DFT results

| crystal | system | theory | remark | Fermi-referenced Ti 2p3/2 XPS binding energy calibrated to a single measured peak [eV] |
|---|---|---|---|---|
| clean C54-TiSi₂(001) slab | surface Ti atom (bonded to 10 Si; 2.1 Å below the surface's top heavy atom; one of 4 alike) | RPBE ΔSCF on r2SCAN+rVV10 geometries | its lab check passed, but had no case like this; the thin slab distorts; the surface is metastable, as it has a lower form; its calibration, in a metal, may not carry over | 453.70 |
| clean TiN(100) surface | surface Ti atom (bonded to 5 N, and to Si of the adsorbate; 0.1 Å below the adsorbate-free surface's top heavy atom) beside intact adsorbed Si2Cl6, 0.86 nm⁻² coverage | r2SCAN ΔSCF on r2SCAN+rVV10 geometries | its lab check passed, but had no case like this; partly dissociated, with a bond stretched by over 18%; its calibration, in a metal, may not carry over | 454.65 |